Calculated properties

Q: What does r2SCAN+rVV10 give for a wurtzite Al0.67Sc0.33N(0001) film sandwiched between two Mo(110) electrodes under short-circuit boundary conditions (8 cation planes thick, ordered alloy with zigzag chains of the rarer cation, at -1% biaxial strain, bcc Mo strained to fit the film, abrupt single-domain model, at the interface that the polarization points toward) (remark: not checked against measurements; the electrode is strained by up to 5.3%; the film reconstructed here)?
A: The interfacial Sc–Mo contact density (Sc in the film, Mo in the electrode) is 17.2 per nm², the shortest contact distance between film Sc and electrode Mo atoms is 2.72 angstrom and the average contact length d_avg from scandium in the film to molybdenum in the electrode is 3.40 angstrom.

Q: What does r2SCAN+rVV10 give for a wurtzite Al0.67Sc0.33N(0001) film sandwiched between two Pt(111) electrodes under short-circuit boundary conditions (8 cation planes thick, ordered alloy with zigzag chains of the rarer cation, fcc Pt strained to fit the film, abrupt single-domain model, with Mo in place of the metal of the electrode's first plane at its top interface, polarized away from the top interface, at the interface that the polarization points away from) (remark: not checked against measurements; an electrode reconstructed)?
A: The interfacial Sc–Mo contact density (Sc in the film, Mo in the electrode) is 14.5 per nm², the shortest contact distance between film Sc and electrode Mo atoms is 2.69 angstrom and the average contact length d_avg from scandium in the film to molybdenum in the electrode is 3.18 angstrom.